Calculated properties

Q: What does BLYP give for hexagonal YGe2 (P6/mmm)?
A: The cell volume per atom is 23 Å^3/atom.